First-principles data

BaZnTe2O7 (Ama2) by hybrid DFT (HSE06) → computed least direct gap 3.59 eV, computed band gap with spin-orbit coupling 3.58 eV, computed least direct gap with spin-orbit coupling 3.60 eV
Rb3MnF5 (I4/mcm) by hybrid DFT (HSE06) → computed least direct gap 5.32 eV